Compound & Space group & System & Functional & Remark & Result \\
\hline
orthorhombic perovskite calcium manganate & - & gap: HSE06, wavelength: 248, period: 100, width: 30, height: 150 & Meep, on r2SCAN with the gap of HSE06 & - & WGP ER (λ = 248 nm) 37.1 dB; wire-grid transmission for the passed polarisation at 248 nm 43 % \\
manganese metal (Mn) & Im-3m & - & Meep, on r2SCAN & - & WGP ER (λ = 248 nm) 29.6 dB; wire-grid transmission for the passed polarisation at 248 nm 51 % \\
Mn2Co4GaGe & R-3m & - & Meep, on r2SCAN & - & WGP ER (λ = 248 nm) 26.4 dB; wire-grid transmission for the passed polarisation at 248 nm 45 % \\
Fe3Li2O8W & C2 & - & Meep, on r2SCAN+U with the gap of HSE06 & - & WGP ER (λ = 248 nm) 18.1 dB; wire-grid transmission for the passed polarisation at 248 nm 56 % \\
zirconium ditelluride (ZrTe2) & P-3m1 & - & Meep, on r2SCAN & - & WGP ER (λ = 248 nm) 31.4 dB; wire-grid transmission for the passed polarisation at 248 nm 45 % \\
FeB-type manganese monoboride & Pnma & gap: HSE06, wavelength: 248, period: 100, width: 30, height: 150 & an index that was given by hand & with an index that was given by hand & WGP ER (λ = 248 nm) 29.0 dB; wire-grid transmission for the passed polarisation at 248 nm 51 %; real part of the film's complex refractive index at 248 nm 1.84; k_film(248 nm) 2.90 \\
CaRuO4 & Pbcn & - & Meep, on r2SCAN with the gap of HSE06 & - & WGP ER (λ = 248 nm) 26.5 dB; wire-grid transmission for the passed polarisation at 248 nm 46 % \\
Al4SrZn2 & Cmmm & - & Meep, on r2SCAN & - & WGP ER (λ = 248 nm) 17.8 dB; wire-grid transmission for the passed polarisation at 248 nm 57 % \\
CuInTi2 & P4/mmm & - & Meep, on r2SCAN & - & WGP ER (λ = 248 nm) 34.8 dB; wire-grid transmission for the passed polarisation at 248 nm 46 % \\
YPb2 & I41/amd & - & Meep, on r2SCAN & - & WGP ER (λ = 248 nm) 24.6 dB; wire-grid transmission for the passed polarisation at 248 nm 50 % \\
GaIn3O10Ti2 & P21 & - & Meep, on r2SCAN+U with the gap of HSE06 & - & WGP ER (λ = 248 nm) 18.1 dB; wire-grid transmission for the passed polarisation at 248 nm 51 % \\
NZnZr2 & P63/mmc & - & Meep, on r2SCAN & - & WGP ER (λ = 248 nm) 26.1 dB; wire-grid transmission for the passed polarisation at 248 nm 45 % \\
Ga2MgSc2 & P4/mbm & - & Meep, on r2SCAN & - & WGP ER (λ = 248 nm) 32.1 dB; wire-grid transmission for the passed polarisation at 248 nm 46 % \\
Hf3N4Y & P63/mmc & - & Meep, on r2SCAN & - & WGP ER (λ = 248 nm) 21.1 dB; wire-grid transmission for the passed polarisation at 248 nm 52 % \\
Ni9O10Zn & P-1 & - & Meep, on r2SCAN+U with the gap of HSE06 & - & WGP ER (λ = 248 nm) 8.7 dB; wire-grid transmission for the passed polarisation at 248 nm 61 % \\
Ag2CdGeSeTe3 & Cm & gap: HSE06, wavelength: 248, period: 100, width: 30, height: 225 & Meep, on r2SCAN+rVV10 with the gap of HSE06 & - & WGP ER (λ = 248 nm) 57.0 dB; wire-grid transmission for the passed polarisation at 248 nm 29 % \\
Sr3MnTi2O9 & P-3m1 & - & Meep, on r2SCAN+U with the gap of HSE06 & - & WGP ER (λ = 248 nm) 29.6 dB; wire-grid transmission for the passed polarisation at 248 nm 45 % \\
V3Zn & Pm-3n & - & Meep, on r2SCAN & - & WGP ER (λ = 248 nm) 26.1 dB; wire-grid transmission for the passed polarisation at 248 nm 53 % \\
rhombohedral aluminium carbide & - & gap: G0W0, wavelength: 248, period: 100, width: 30, height: 150 & Meep, on r2SCAN with the gap of G0W0 from r2SCAN & - & WGP ER (λ = 248 nm) 15.4 dB; wire-grid transmission for the passed polarisation at 248 nm 26 % \\
Fe3O14Si2Sr3Ta & P321 & - & Meep, on r2SCAN+U with the gap of HSE06 & - & WGP ER (λ = 248 nm) 8.6 dB; wire-grid transmission for the passed polarisation at 248 nm 72 % \\
PbS2Ta & P63/mmc & - & Meep, on r2SCAN & - & WGP ER (λ = 248 nm) 43.4 dB; wire-grid transmission for the passed polarisation at 248 nm 43 % \\
CrFeO6Y2 & P21/c & - & Meep, on r2SCAN+U with the gap of HSE06 & - & WGP ER (λ = 248 nm) 9.3 dB \\
Ag2CuFeO4 & P2/m & - & Meep, on r2SCAN+U with the gap of HSE06 & - & WGP ER (λ = 248 nm) 55.5 dB; wire-grid transmission for the passed polarisation at 248 nm 41 % \\
Al4FeMn & P4/mmm & - & Meep, on r2SCAN & - & WGP ER (λ = 248 nm) 32.9 dB; wire-grid transmission for the passed polarisation at 248 nm 49 % \\
N6Th3U & R-3 & - & Meep, on r2SCAN with the gap of HSE06 & - & WGP ER (λ = 248 nm) 32.6 dB; wire-grid transmission for the passed polarisation at 248 nm 39 % \\
iron uranate (FeUO4) & Pca21 & - & Meep, on r2SCAN+U with the gap of HSE06 & - & WGP ER (λ = 248 nm) 21.0 dB; wire-grid transmission for the passed polarisation at 248 nm 52 % \\
As3Ni4Se5 & R3 & - & Meep, on r2SCAN+rVV10 & - & WGP ER (λ = 248 nm) 26.5 dB; wire-grid transmission for the passed polarisation at 248 nm 46 % \\
NOTi2 & P4/mmm & - & Meep, on r2SCAN & - & WGP ER (λ = 248 nm) 12.8 dB; wire-grid transmission for the passed polarisation at 248 nm 58 % \\
FeCo6 & R-3 & - & Meep, on r2SCAN & - & WGP ER (λ = 248 nm) 18.7 dB; wire-grid transmission for the passed polarisation at 248 nm 48 % \\
Cu2MgSnTe4 & I-42m & - & Meep, on r2SCAN with the gap of HSE06 & - & WGP ER (λ = 248 nm) 38.0 dB; wire-grid transmission for the passed polarisation at 248 nm 43 % \\
Ba3O4Zn & Pnma & - & Meep, on r2SCAN with the gap of HSE06 & - & WGP ER (λ = 248 nm) 5.3 dB; wire-grid transmission for the passed polarisation at 248 nm 80 % \\
Ir5Mn3 & Cmmm & - & Meep, on r2SCAN & - & WGP ER (λ = 248 nm) 24.8 dB; wire-grid transmission for the passed polarisation at 248 nm 54 % \\